Calculated properties

According to DFT-r2SCAN, Si at the grain boundary of a Σ5 (001) twist bicrystal of fcc Cu (substituting for Cu, 1.56 solute atoms per nm²) has a min. Si-Cu interatomic distance, d_min of 2.31 angstrom, a Si solute Bader net charge of 0.17 e and an extra boundary-normal displacement of the grains compared with the clean boundary (positive = expansion) of 0.02 angstrom.